Computed values

Within DFT-r2SCAN, the (111) surface of Ta2Os3IrAl2 (space group Pn-3m) is found to have a surface energy of 2.84 J/m2. The (11-20) surface of Fe2MnSb3 (space group P63/mcm) was studied in DFT-r2SCAN, where its surface energy equals 0.60 J/m2. The (0 1 0) surface of BiCdNa2KO (space group Cmcm) was studied in r2SCAN+rVV10, where its surface energy equals 0.32 J/m2. The (1 1 -3) surface of Ti2ON2 (space group P1) was studied in DFT-r2SCAN, where its surface energy equals 1.20 J/m2.